First-principles data

[r²SCAN] Cs2MgH4 (I4/mmm), neutral O interstitial, 63-atom cell: maximum host-atom displacement = 0.993 Å
[r²SCAN] radium lanthanum osmium oxide (Ra₂LaOsO₆) (Fm-3m, #225), neutral interstitial Cu, 30-atom cell (remark: not the ground state): maximum host-atom displacement = 0.424 Å
[r²SCAN] nickel oxalate (P2₁/c, #14), neutral C vacancy, 28-atom cell (remark: not the ground state): maximum host-atom displacement = 1.101 Å
[PBEsol] Pb₄S₃Se (Fmm2, #42), neutral Pb self-interstitial, 32-atom cell: maximum host-atom displacement = 1.117 Å
[r²SCAN] nickel diantimonide (Pa-3, #205), neutral interstitial B, 24-atom cell: maximum host-atom displacement = 0.266 Å
[r²SCAN] SnGe₂C (P-6m2, #187), neutral Sn vacancy, 32-atom cell: maximum host-atom displacement = 0.288 Å
[r²SCAN] Hf₃Zr₃NiBi₂ intermetallic (P31m, #157), neutral Hf vacancy, 27-atom cell: maximum host-atom displacement = 0.176 Å
[HSE06] AcCN₂F (P2₁/m, #11), neutral C self-interstitial, 40-atom cell: maximum host-atom displacement = 0.807 Å
[r²SCAN] Mg₆Ir intermetallic (Cmcm, #63), neutral interstitial C, 42-atom cell: maximum host-atom displacement = 0.146 Å
[r²SCAN] Y₈CTe₄Se₃ (R-3m, #166), neutral Y vacancy (13-fold site), 32-atom cell: maximum host-atom displacement = 0.329 Å
[PBEsol] La3AgN (Cmcm), neutral N interstitial, 30-atom cell: maximum host-atom displacement = 0.184 Å
[r2SCAN+D3(BJ)] KSnFBr₂ (P2₁/m, #11), neutral Br vacancy (5-fold site), 30-atom cell: maximum host-atom displacement = 0.666 Å
[r²SCAN] MnAl₂ intermetallic (Fddd, #70), neutral interstitial C, 24-atom cell (remark: doubtful): maximum host-atom displacement = 0.165 Å
[r²SCAN] CaYPt₄In₂ intermetallic (P-6m2, #187), neutral Ca self-interstitial, 32-atom cell: maximum host-atom displacement = 2.066 Å
[r²SCAN] Ta₂Mo intermetallic (I4/mmm, #139), neutral interstitial H, 27-atom cell: maximum host-atom displacement = 0.059 Å
[r²SCAN] Zr5Sb3Se (P63/mcm), neutral Se interstitial, 36-atom cell: maximum host-atom displacement = 0.509 Å
[r²SCAN] YRh₂Bi₂ intermetallic (Pmmn, #59), neutral Bi self-interstitial, 30-atom cell: maximum host-atom displacement = 2.645 Å
[r²SCAN] Mg₃Y₃RhPd₂ intermetallic (P31m, #157), neutral Mg self-interstitial, 27-atom cell: maximum host-atom displacement = 0.680 Å
[r²SCAN] cesium palladium fluoride (CsPd₂F₅) (C2/m, #12), neutral interstitial He, 32-atom cell (remark: doubtful: the cells may differ in a second way, such as a distortion that only some of them made, so their differences needn't come from the stated change): maximum host-atom displacement = 0.680 Å
[r²SCAN] hafnium cobalt nickel silicide (HfCoNiSi₃) (R3m, #160), neutral Co self-interstitial, 24-atom cell: maximum host-atom displacement = 0.242 Å
[r²SCAN] IrRh₈ intermetallic (I4/mmm, #139), neutral interstitial O, 27-atom cell: maximum host-atom displacement = 0.237 Å
[r²SCAN] cesium sodium selenide (CsNaSe) (P4/nmm, #129), neutral interstitial H, 24-atom cell: maximum host-atom displacement = 0.120 Å
[r²SCAN] Mo₇Ag intermetallic (P4/mmm, #123), neutral Mo-on-Ag antisite defect, 32-atom cell: maximum host-atom displacement = 0.079 Å
[r²SCAN] rock-salt potassium hydride, neutral K self-interstitial, 32-atom cell: maximum host-atom displacement = 0.576 Å